Within PBEsol+SOC, As substituting for Se in a sheet of Th2S2SeH2 (1 in 4) is found to have an EA of 6.70 eV.

SrNi2F6 in P-31m was studied in DFT-PBEsol, where its computed band gap E$_{g}$ equals 1.49 eV.

Within DFT (r2SCAN), neutral O$_{\mathrm{i}}$ in MgMo$_{2}$Si$_{2}$ in No. 127 (30-atom simulation cell) is found to have a maximum displacement of a host atom from its unrelaxed position of 0.214 Å.

Within DFT (r2SCAN), Yb2Ni4As3P in Amm2 (remark: doubtful: the average over energy may be far from the value at the Fermi level itself, and can even change the other way) is found to have an electronic DOS in a window of about ±0.4 eV centered on the Fermi energy of 2.024 states/eV per atom.